Within PBEsol, ScGaAl2N4 (space group #25) ((001) in-plane biaxial strain of -1%) is found to have a frequency of the lowest Γ-point optical mode (negative values denote imaginary frequencies) of 143.0 cm-1, an average ε∞ of 5.649 and a n∞ (orientational average) of 2.377.

Within PBEsol, Ti2TaSb (space group #123) is found to have a frequency of the lowest Γ-point optical mode (negative values denote imaginary frequencies) of 125.7 cm-1, a 300 K lattice-scattering resistivity in the basal plane of 25.54 μΩ cm, an e-ph resistivity at 300 K (I ∥ c) of 18.51 μΩ cm, a total EPC strength λ of 0.271 and a conduction-electron mean free path at 300 K of 6.321 nm.

Within PET-OMat-S (machine-learned potential), Ti4NiAg (space group P4/mmm) (on the lattice of Ti4NiCu) is found to have a frequency of the lowest Γ-point optical mode (negative values denote imaginary frequencies) of 105.6 cm-1.

NbAg5 (space group #123) was studied in r²SCAN, where its frequency of the lowest Γ-point optical mode (negative values denote imaginary frequencies) equals 51.68 cm-1.

Within PBEsol, YSc2In2N5 (space group #8) ((001) in-plane biaxial strain of +3%) is found to have a frequency of the lowest Γ-point optical mode (negative values denote imaginary frequencies) of 95.07 cm-1.

KAuC2 (space group #131) ((001) in-plane biaxial strain of +1.2%) was studied in PBEsol, where its frequency of the lowest Γ-point optical mode (negative values denote imaginary frequencies) equals 23.70 cm-1, its average ε∞ equals 4.181, its n∞ (orientational average) equals 2.045 and its signed birefringence (nε − nω) equals -0.345.

Within PBEsol, TaPdSi (space group P-62m) is found to have a frequency of the lowest Γ-point optical mode (negative values denote imaginary frequencies) of 79.07 cm-1.

FrRbK2OBr2 (space group #107) (at the lattice parameters of FrRbK2OI2) was studied in r²SCAN, where its frequency of the lowest Γ-point optical mode (negative values denote imaginary frequencies) equals 32.69 cm-1, its average ε∞ equals 2.566 and its n∞ (orientational average) equals 1.602.